Simulation summary

Compound; System; Theory; Remark; Bond length averaged over the stretching bonds [Å]
amorphous SiO2 with 4.1 OH per nm²; "band of the Si-O stretch of O bonded to Mo and Si (mixed with the symmetric Mo-O stretch of O bonded to Mo and Si; the higher in wavenumber of 2 such; one mode per cell) at the reacting site before the step O-H* + (O)2MoCl3* → (O)3MoCl2* + HCl (earlier: MoCl5 binds at O-H and loses Cl as HCl, then the grafted group loses Cl as HCl to another O-H), 1.5 nm² cell"; DFT (PBEsol); one small patch, and a learned potential made the glass; 1.659